DFT results

formula, system, theory, remark, reaction enthalpy at 298 K [kJ/mol]
gas-phase reaction Zn(C2H5)(acac) → Zn(C2H5)(CH3) + CH3C(O)CHCO, acac: acetylacetonate, r²SCAN-D4//PBE0-D3(BJ), not checked against measurements, 225.2
AlH(CH3)2 + HCl → AlH(CH3)Cl + CH4 (gas-phase protonolysis), -, r²SCAN-D4//ωB97X-D3(BJ), -, -173.9